DFT results

2H-WSSe [P63mc], 2D slab, 1 layer; HSE06@PBE (remark: doubtful); electron affinity (EA) 3.00 eV
GeSiO4 [P21], (001) surface, 21.1 Å film; DFT (r2SCAN); electron affinity (EA) 4.86 eV